First-principles data

1. Si-I, vacancy–Se complex (V_Si–Se_Si), charge -1, spin 1/2, about Cs symmetry: DD-PBE0 on HSE06 geometries (remark: sensitive to the k-mesh) integrated spin density summed over all Se sites 0.01 electrons, integrated spin density summed over all Si sites 0.99 electrons